Simulation summary

- Ca3Sr2Ba2 (space group R-3m), Hf replacing Ca (next to 3 Ba, 1 Ca and 4 Sr), sublattice concentration 1/12: hybrid DFT (HSE06) density of states within about 0.4 eV of the Fermi energy 1.191 states/eV per atom
- InNi2CoSb (space group P-6m2), Hg replacing In, sublattice concentration 1/6: DFT (r2SCAN) (remark: doubtful: the cells may be in different spin or electronic states, so their differences needn't come from the stated change) density of states within about 0.4 eV of the Fermi energy 0.781 states/eV per atom
- cadmium oxide (CdO) (space group Fm-3m): LAK density of states within about 0.4 eV of the Fermi energy 0.122 states/eV per atom
- Zn3Ir3Mg2 (space group Amm2), neutral Ir vacancy (site 1 of 2), 24-site supercell: DFT (r2SCAN) density of states within about 0.4 eV of the Fermi energy 0.415 states/eV per atom
- CuMoTiZr (space group F-43m), Ta replacing Ti, sublattice concentration 1/8: hybrid DFT (HSE06) density of states within about 0.4 eV of the Fermi energy 0.623 states/eV per atom
- Ag6Cu5Al (space group Amm2), neutral Ag vacancy (next to 6 Ag and 6 Cu), 36-atom cell: r2SCAN+D3(BJ) density of states within about 0.4 eV of the Fermi energy 0.296 states/eV per atom
- ordered Sn0.5Si1.5GeC (space group P3m1), neutral Ge vacancy (site 2 of 2), 32-site supercell: DFT-LDA density of states within about 0.4 eV of the Fermi energy 0.171 states/eV per atom
- CaZnIn (space group P31m), Ga substituting for Zn, 1 in 9: DFT (PBEsol) density of states within about 0.4 eV of the Fermi energy 0.537 states/eV per atom
- TaSi7C8 (space group Cm), neutral Ta-on-Si antisite (site 7 of 7), 32-atom cell: HSEsol density of states within about 0.4 eV of the Fermi energy 0.173 states/eV per atom
- Bi2Zr6As (space group P31m), P replacing Bi, sublattice concentration 1/6: OFR2 density of states within about 0.4 eV of the Fermi energy 0.778 states/eV per atom
- Hf4SnC2Bi (space group P-6m2), Al replacing Sn, sublattice concentration 1/4: vdW-DF3-opt2 density of states within about 0.4 eV of the Fermi energy 0.398 states/eV per atom
- Fe3Ge (space group Pm-3m), Bi substituting for Ge, 1 in 8: DFT (r2SCAN) density of states within about 0.4 eV of the Fermi energy 0.494 states/eV per atom, near-EF spin polarization -11.86 %, total magnetization of the cell 61.06 Bohr magnetons, largest on-site spin moment 2.629 Bohr magnetons